one Cl atom replacing one O atom in a-InGaZnO4 at a reduced density of 4.75 g/cm³ (site mean) was studied in DD-PBE0 (remark: a learned potential made the glass; not checked against measurements; some of its traps are shallow in r2SCAN, and may ionise in a larger cell), where its transition level below conduction band (+1/-1) equals 0.51 eV.

A loss peak (mostly the bend of OH bonded to Hf and Si) in the infrared difference spectrum (after less before, reacting groups only, field normal to the surface, 20 cm-1 line width) of the step O-HfCl3* + H2O → O-HfCl2(OH)* + HCl (earlier: HfCl4 binds at O-H and loses Cl as HCl) on α-cristobalite SiO2(101) slab bearing 4.9 single silanols (≡Si-OH) per square nanometer of surface (in-plane cell area of 1.6 nm²) was studied in r²SCAN+rVV10 (remark: not checked against measurements; the product may have lower forms), where its infrared intensity lost (per cell, as that of one line of the same height) equals 130 km/mol.